1. CoCuAl in Pm, at 7.5 gigapascals: PBE+D2 electronic density of states near the Fermi level (within about 0.4 eV) 0.800 states/eV per atom, spin polarisation near the Fermi level -39.57 %, largest local spin magnetic moment μ_spin 0.973 μB